First-principles data

Formula, Space group, Functional, Result
Ni2ZnNb2O8, C2/c, PBE+U, magnetization M 0.0 Bohr magnetons per atom
Ag3Cu3Bi2, Pmm2, PET-MAD-S 1.6 (machine-learned potential), mean atomic volume 19 Å3/atom